r²SCAN+rVV10 gives Hg3ZnSe4 (space group I-42m) a net magnetic moment μ of 0.00 μB per atom.
DFT-r2SCAN gives Cs2KOsO6 (space group Pmn21) (remark: the magnetic order is undecided) a net magnetic moment μ of 0.10 μB per atom.
r²SCAN+rVV10 predicts that MgP4 (space group P21/c) has a net magnetic moment μ of 0.00 μB per atom.
r²SCAN+rVV10 predicts that triclinic Re3NCl6 (space group P-1) has a net magnetic moment μ of 0.00 μB per atom.
DFT-r2SCAN predicts that LaRu2B2 (space group I4/mmm) has a net magnetic moment μ of 0.00 μB per atom.
DFT-PBE predicts that hexagonal intermetallic Zr5AlSn3 (space group P63/mcm) has a net magnetic moment μ of 0.00 μB per atom.
DFT-r2SCAN gives triclinic Na4P2O7 (space group P1) a net magnetic moment μ of 0.00 μB per atom.
r²SCAN+rVV10 predicts that TlVO2F2 (space group P21/m) has a net magnetic moment μ of 0.00 μB per atom.
DFT-r2SCAN predicts that tetragonal intermetallic MgMn2Ga4 (space group P4/mbm) (remark: the magnetic order is undecided) has a net magnetic moment μ of 0.00 μB per atom.
r²SCAN+rVV10 gives monoclinic TlFe2VS4 (thallium iron vanadium sulfide) (space group Cm) a net magnetic moment μ of 0.00 μB per atom.
PBE0 gives orthorhombic PbZrF6 (lead zirconium fluoride) (space group Cmme) a net magnetic moment μ of 0.00 μB per atom.
DFT-r2SCAN gives orthorhombic intermetallic ThPb (space group Pnma) a net magnetic moment μ of 0.00 μB per atom.